MgSc2F8 (C2/m) was studied in r²SCAN + SOC, where its r2SCAN gap with the coupling equals 6.86 eV.
Ta3Mo2Au (P4/mmm) was studied in r2SCAN, where its formation energy equals -0.13 eV per atom.
Within r²SCAN shifted to the HSE06 gap, Fr2MnH5 (I4mm) is found to have a refractive index at long wavelengths of 1.72, an electronic permittivity of 2.95, a refractive index at 589 nm of 1.78, a birefringence at long wavelengths of 0.026, a birefringence at 589 nm of 0.027 and a Abbe number of 14.
Within r2SCAN, YMnRuP2 (I-4m2) is found to have a resistivity times mean free path along worst axis of 38.4 ×10⁻¹⁶ Ω m².